The (010) surface of ZnBe2Te3 in Cc (ending in ZnBeTe over Te) was studied in r2SCAN, where its offset of the empty surface band minimum below the bulk CBM equals 0.24 eV and its scalar surface stress ½ Tr f (positive if tensile) equals 0.2 N/m.

Tutton salt Cs2Mn(SO4)2·6H2O(010) (outermost layer O, subsurface OH) was studied in r2SCAN+U, where its offset of the empty surface band minimum below the bulk CBM equals 0.12 eV and its scalar surface stress ½ Tr f (positive if tensile) equals 0.3 N/m.

monoclinic Be2Sn2As3P(100) in C2 (outermost layer a half-occupied layer of As, subsurface BeSn) was studied in r2SCAN, where its offset of the empty surface band minimum below the bulk CBM equals 0.54 eV and its scalar surface stress ½ Tr f (positive if tensile) equals 1.0 N/m.

Within r2SCAN+rVV10, chalcopyrite ZnGeSb2(101) in I-42d (outermost layer a half-occupied layer of Sb, subsurface Zn, Sb and Ge) is found to have an offset of the empty surface band minimum below the bulk CBM of 0.15 eV and a scalar surface stress ½ Tr f (positive if tensile) of 1.3 N/m.

wurtsalt ZnZrN2(11-20) (outermost layer ZnZrN2, subsurface ZnZrN2) was studied in r2SCAN, where its offset of the empty surface band minimum below the bulk CBM equals 0.13 eV and its scalar surface stress ½ Tr f (positive if tensile) equals 0.3 N/m.

Within r2SCAN, orthorhombic Er2Cu2O5(100) in Pna2_1 (outermost layer a half-occupied layer of O, subsurface Cu, Er, a half-occupied layer of O, O, 2 O, Er, Cu, Cu, Er, 2 O, O, 2 O, Er, Cu, Cu, Er, 2 O, O, 2 O, Er, Cu, Cu, Er, 2 O and O) (remark: 4f levels left out) is found to have an offset of the empty surface band minimum below the bulk CBM of 0.55 eV and a scalar surface stress ½ Tr f (positive if tensile) of 0.3 N/m.

The (010) surface of Sr6Fe(CN2)2N3 in P21212 (ending in half a plane of N over C, N, Sr, Sr, SrN, FeN, SrN, Sr, Sr, N, C, 2 N and C) was studied in r2SCAN, where its offset of the empty surface band minimum below the bulk CBM equals 0.81 eV and its scalar surface stress ½ Tr f (positive if tensile) equals 0.1 N/m.

Within r2SCAN, tetragonal InAlP2(001) in P-4m2 (outermost layer a half-occupied layer of In, subsurface P) is found to have an offset of the empty surface band minimum below the bulk CBM of 0.59 eV and a scalar surface stress ½ Tr f (positive if tensile) of 0.2 N/m.